Simulation summary

| Crystal | Space group | Case | Functional | Result |
|---|---|---|---|---|
| Sn2Si4CGe5 | No. 8 | at 4 GPa | PET-MAD-S 1.6 (machine-learned potential) | volume 20.4 A^3/atom |
| ordered PbS0.2Se0.8 | No. 139 | -2.25% biaxial strain in the (110) plane | PBEsol | energy relative to the unstrained structure 14.66 meV atom⁻¹; average in-plane normal stress (+ tensile, − compressive) -3.880 GPa |